Formula & Space group & Method & Remark & Mean density of states in a window of roughly ±0.4 eV centred on E$_{F}$ [states/eV per atom] \\
\hline
AlB$_{2}$NSb$_{2}$ & Cm, monoclinic & TPSS & doubtful: the average over energy may be far from the value at the Fermi level itself, and can even change the other way & 0.105 \\